Calculated properties

Crystal	Symmetry	Theory	Result
trigonal CsF6Fe3O6Se2	P-3m1, No. 164	r²SCAN+U	average on-site IFC (Cs) 26 N/m; average on-site IFC (Fe) 294 N/m; average on-site IFC (Se) 544 N/m; average on-site IFC (O) 240 N/m; average on-site IFC (F) 111 N/m
triclinic C8H8N2Na2O14U	P-1, No. 2	r²SCAN+U	average on-site IFC (Na) 49 N/m; average on-site IFC (U) 756 N/m; average on-site IFC (C) 806 N/m; average on-site IFC (O) 443 N/m; average on-site IFC (N) 644 N/m; average on-site IFC (H) 279 N/m
orthorhombic CMn2	Pnnm, No. 58	r2SCAN meta-GGA	average on-site IFC (Mn) 213 N/m; average on-site IFC (C) 230 N/m
CuAlSeS	Cc	r2SCAN meta-GGA	average on-site IFC (Cu) 62 N/m; average on-site IFC (Al) 184 N/m; average on-site IFC (Se) 156 N/m; average on-site IFC (S) 170 N/m
orthorhombic Na3OS3V	Cmc21, No. 36	r2SCAN meta-GGA	average on-site IFC (Na) 37 N/m; average on-site IFC (V) 523 N/m; average on-site IFC (O) 257 N/m; average on-site IFC (S) 120 N/m
monoclinic Fe2O5Pd	C2/c, No. 15	r²SCAN+U	average on-site IFC (Fe) 248 N/m; average on-site IFC (Pd) 569 N/m; average on-site IFC (O) 221 N/m
cubic spinel zinc germanate	-	r2SCAN meta-GGA	average on-site IFC (Zn) 151 N/m; average on-site IFC (Ge) 505 N/m; average on-site IFC (O) 222 N/m
cubic Cs3SbSe3	P213, No. 198	r²SCAN+rVV10	average on-site IFC (Cs) 27 N/m; average on-site IFC (Sb) 150 N/m; average on-site IFC (Se) 70 N/m
K2CoV2O7	P-421m	r²SCAN+U	average on-site IFC (K) 38 N/m; average on-site IFC (Co) 205 N/m; average on-site IFC (V) 804 N/m; average on-site IFC (O) 247 N/m
tetragonal AsO4Ru	I41md, No. 109	r2SCAN meta-GGA	average on-site IFC (Ru) 549 N/m; average on-site IFC (As) 353 N/m; average on-site IFC (O) 241 N/m
orthorhombic Ba2InO5Y	Cmc21, No. 36	r2SCAN meta-GGA	average on-site IFC (Ba) 114 N/m; average on-site IFC (Y) 210 N/m; average on-site IFC (In) 264 N/m; average on-site IFC (O) 127 N/m
tetragonal Gd2Mo2O7	I41/a, No. 88	r²SCAN+U	average on-site IFC (Gd) 183 N/m; average on-site IFC (Mo) 408 N/m; average on-site IFC (O) 188 N/m
rhombohedral IrO12Y6	R-3, No. 148	r2SCAN meta-GGA	average on-site IFC (Y) 234 N/m; average on-site IFC (Ir) 683 N/m; average on-site IFC (O) 185 N/m
monoclinic Cu3PSSe3	Cm, No. 8	r2SCAN meta-GGA	average on-site IFC (Cu) 68 N/m; average on-site IFC (P) 210 N/m; average on-site IFC (Se) 136 N/m; average on-site IFC (S) 151 N/m
tetragonal CdMgSe2	I-42d, No. 122	r²SCAN+rVV10	average on-site IFC (Mg) 100 N/m; average on-site IFC (Cd) 90 N/m; average on-site IFC (Se) 116 N/m
hexagonal aluminum iodate (Al(IO3)3)	P63, No. 173	r2SCAN meta-GGA	average on-site IFC (Al) 274 N/m; average on-site IFC (I) 600 N/m; average on-site IFC (O) 239 N/m
In2GaF5	C2/c	r²SCAN+rVV10	average on-site IFC (In) 48 N/m; average on-site IFC (Ga) 354 N/m; average on-site IFC (F) 108 N/m
trigonal F6LiMnV	P321, No. 150	r²SCAN+U	average on-site IFC (Li) 55 N/m; average on-site IFC (Mn) 155 N/m; average on-site IFC (V) 398 N/m; average on-site IFC (F) 112 N/m
monoclinic AgAlCl5	C2/c, No. 15	r²SCAN+rVV10	average on-site IFC (Ag) 113 N/m; average on-site IFC (Al) 250 N/m; average on-site IFC (Cl) 90 N/m
cubic Au3Er3Sb4	I-43d, No. 220	r2SCAN meta-GGA	average on-site IFC (Er) 79 N/m; average on-site IFC (Au) 116 N/m; average on-site IFC (Sb) 118 N/m
Rb6Si2O7	P21/c	r2SCAN meta-GGA	average on-site IFC (Rb) 47 N/m; average on-site IFC (Si) 695 N/m; average on-site IFC (O) 239 N/m
orthorhombic lutetium tungstate (Lu2W3O12)	Pbcn, No. 60	r2SCAN meta-GGA	average on-site IFC (Lu) 237 N/m; average on-site IFC (W) 1102 N/m; average on-site IFC (O) 286 N/m
trigonal sodium hexahydroxyplatinate (Na2Pt(OH)6)	P-3, No. 147	r²SCAN+rVV10	average on-site IFC (Na) 68 N/m; average on-site IFC (Pt) 755 N/m; average on-site IFC (O) 394 N/m; average on-site IFC (H) 265 N/m
α-magnesium pyrovanadate	-	r2SCAN meta-GGA	average on-site IFC (Mg) 152 N/m; average on-site IFC (V) 787 N/m; average on-site IFC (O) 263 N/m
triclinic PS2ScSe2	P-1, No. 2	r²SCAN+rVV10	average on-site IFC (Sc) 125 N/m; average on-site IFC (P) 326 N/m; average on-site IFC (Se) 131 N/m; average on-site IFC (S) 152 N/m
cubic La6Mg23P	Fm-3m, No. 225	r2SCAN meta-GGA	average on-site IFC (La) 67 N/m; average on-site IFC (Mg) 53 N/m; average on-site IFC (P) 97 N/m
tetragonal BaNb7O9	P4/mmm, No. 123	r2SCAN meta-GGA	average on-site IFC (Ba) 84 N/m; average on-site IFC (Nb) 280 N/m; average on-site IFC (O) 193 N/m
rhombohedral Cr8Cu3S16Sn	R3m, No. 160	r2SCAN meta-GGA	average on-site IFC (Cu) 75 N/m; average on-site IFC (Cr) 184 N/m; average on-site IFC (Sn) 211 N/m; average on-site IFC (S) 152 N/m
triclinic Ge2S5	P-1, No. 2	r²SCAN+rVV10	average on-site IFC (Ge) 260 N/m; average on-site IFC (S) 156 N/m
C14 FeBe2	P63/mmc	r2SCAN meta-GGA	average on-site IFC (Fe) 193 N/m; average on-site IFC (Be) 173 N/m
Zr9Co7In14	Fm-3m	r2SCAN meta-GGA	average on-site IFC (Zr) 143 N/m; average on-site IFC (Co) 119 N/m; average on-site IFC (In) 96 N/m
LiSrPO4	P61	r2SCAN meta-GGA	average on-site IFC (Li) 89 N/m; average on-site IFC (Sr) 111 N/m; average on-site IFC (P) 1023 N/m; average on-site IFC (O) 324 N/m